DFT results

Heusler Ga2IrLi by r2SCAN → DOS near E_F (about ±0.2 eV) 0.358 states/eV per atom, avg. Fermi velocity v_F 8.753 10⁵ m/s, polycrystalline shear modulus in the Voigt-Reuss-Hill approximation 43.78 GPa, Young's modulus E in the Hill approximation 119.1 GPa, elastic stiffness c11 160.0 GPa, elastic stiffness c12 133.4 GPa
IrAl4 (space group C2/m), at 10 GPa by LDA → DOS near E_F (about ±0.2 eV) 0.304 states/eV per atom
InAuNI (space group R3m), same cell size and shape as AuGaNI by LDA (remark: doubtful: it relaxed to a cell whose proportions differ from the given one's by over 8%) → DOS near E_F (about ±0.2 eV) 0.795 states/eV per atom, avg. Fermi velocity v_F 4.205 10⁵ m/s
Ca2TiTaO6 (space group I4/m) by PBEsol → DOS near E_F (about ±0.2 eV) 0.242 states/eV per atom